DFT results

Formula  Symmetry  System  Method  Result
fluorite-type PtIn$_2$  -  -  N12  mean density of states in a window of roughly ±0.2 eV centred on E$_F$ 0.381 states/eV per atom; average v$_F$ 11.37 10⁵ m/s
TiVGeSi3  C2  -  r2SCAN  mean density of states in a window of roughly ±0.2 eV centred on E$_F$ 0.315 states/eV per atom; ħω_p (directional average) 3.897 eV; direction-averaged ρλ 19.05 10⁻¹⁶ Ω m²
B$_5$N$_2$As$_3$  #160  -  r²SCAN+SOC  mean density of states in a window of roughly ±0.2 eV centred on E$_F$ 0.015 states/eV per atom
CrSi2-type TaGe$_2$  -  at a pressure of 15 GPa  LDA  mean density of states in a window of roughly ±0.2 eV centred on E$_F$ 0.357 states/eV per atom